{"compound": "trigonal BaCoO2", "space_group": "P3121", "system": "(10-10) slab, 6.6 Å film", "method": "MACE-MPA-0 (machine-learned potential)", "surface energy [J/m²]": 0.79}
{"compound": "CsTlZn2Sb2", "space_group": "P-3m1", "system": "(11-20) surface, 4.5 Å film", "method": "r2SCAN+SOC", "remark": "doubtful: it includes the strain energy of another functional's geometry", "surface energy [J/m²]": 0.35}